First-principles data

crystal; symmetry; system; functional; remark; substitution energy E_sub [eV]
Cd8Zn3HgS2Se10; #1; Bi_Se defect (site 4 of 10), 1/10 substitution; DFT (PBE); -; 2.21
calcite-type GaBO3; -; Sn_B defect, 1/8 substitution; PET-OMat-S (machine-learned potential); -; 5.49
In2GaAl2P5; Cm; S substituting for P (site 3 of 5), 1 in 15; DFT (PBEsol); -; 0.34
CdHgSeTe; #156; Al_Cd defect, 1/9 substitution; r2SCAN meta-GGA; -; -0.15
cubic AlP; -; Se_P defect, 1/16 substitution; DFT (PBE); -; 0.66
Ag5CuSn2; #6; In_Sn defect (site 2 of 2), 1/8 substitution; PET-OMAD-S (machine-learned potential); -; -0.07
CaC2-type LaC2; -; N_C defect, 1/16 substitution; AM05; doubtful: it includes the strain energy of another functional's geometry; -1.98
PtAsCu6; Fm-3m; Pd substituting for Pt, 1 in 4; r2SCAN meta-GGA; -; 0.29
TaNbWSi6; #3; In_Si defect (next to 1 Nb, 9 Si, 1 Ta and 3 W), 1/24 substitution; DFT (PBEsol); -; 1.98
ZrSiTe; P4/nmm; Se substituting for Te, 1 in 16; DFT-LDA; doubtful: it includes the strain energy of another functional's geometry; -0.85
γ-CuBr; #216; Ni_Cu defect, 1/16 substitution; optB88-vdW; doubtful: it includes the strain energy of another functional's geometry; 1.22
GaSb; -; Sn_Ga defect, 1/16 substitution; DFT (PBE); doubtful; 0.50
TaWSe4; #164; As_Se defect (site 4 of 4), 1/24 substitution; r2SCAN+rVV10; doubtful: it includes the strain energy of another functional's geometry; 1.76
Zn2PBr; R3m; S substituting for P, under +1% of biaxial strain in the (0001) plane (on the ordered crystal's own axes), 1 in 7; PET-OMat-S (machine-learned potential); -; -0.63
ZnI2; -; Se_I defect in a sheet, 1/24 substitution; DFT-LDA; doubtful: it includes the strain energy of another functional's geometry; 1.67
Sn4S5Se2Te; #8; I_Se defect, 1/4 substitution; SevenNet-l3i5 (machine-learned potential); -; -0.20
Fe3O4; #141; Co_Fe defect (4-fold site), 1/12 substitution; r2SCAN meta-GGA; -; 0.64
W4Se5Te3; Pm; V substituting for W (site 2 of 4), 1 in 8; DFT (PBE); doubtful: it includes the strain energy of another functional's geometry; -0.47
Mg2Cu3Zn; #166; In_Zn defect, 1/4 substitution; DFT (PBE); doubtful; 0.48
HfZr; #187; Sc_Hf defect, 1/18 substitution; DFT (PBEsol); -; -0.12
MoSeTe; #187; Cr_Mo defect (next to 6 Se), 1/8 substitution; SevenNet-l3i5 (machine-learned potential); doubtful: it includes the strain energy of another functional's geometry; 0.79
InGa5P2As4; P3m1; Ge substituting for Ga (site 5 of 5), 1 in 15; PBE+D3; doubtful: it includes the strain energy of another functional's geometry; 1.24
Ge3SiO8; Pmmm; Ga substituting for Ge (site 3 of 3), 1 in 12; PET-OMAD-S+D3(BJ) (machine-learned potential); -; 0.66
W2Mo2S7Te; #1; P_S defect (site 7 of 7), 1/14 substitution; r2SCAN+SOC; doubtful: it includes the strain energy of another functional's geometry; 1.76
Sc7AlN8; #65; Mn_Sc defect (site 3 of 3), 1/14 substitution; PET-OMat-S (machine-learned potential); -; 3.90
Sn2SiGe3; P3m1; Ga substituting for Sn (next to 3 Ge and 1 Si), 1 in 8; rev-vdW-DF2; doubtful: it includes the strain energy of another functional's geometry; -0.21
ZnSiN2; P3m1; Al substituting for Si, under +1.2% of biaxial strain in the (0001) plane (on the ordered crystal's own axes), 1 in 9; DFT-LDA; doubtful: it includes the strain energy of another functional's geometry; -0.89
La2O3; #164; F_O defect (6-fold site), (0001)-oriented, in-plane biaxial strain of -1%, 1 of 18 sites doped; DFT-LDA; doubtful: it includes the strain energy of another functional's geometry; 0.82
GaAlAs2; #31; Sn_Al defect, 1/8 substitution; DFT-LDA; doubtful: it includes the strain energy of another functional's geometry; 1.79
InSc3N4; #25; Mn_Sc defect (site 3 of 3), biaxially strained by +2% in the (001) plane ({10-10} in parent hexagonal indices), 1 out of 12 replaced; r2SCAN meta-GGA; -; 3.64
MoGeSi; #107; Mn_Mo defect, 1/9 substitution; SevenNet-0 (machine-learned potential); -; 1.12
Cd2SeTe; #156; S_Se defect, 1/9 substitution; PBE+D3(BJ); -; -0.18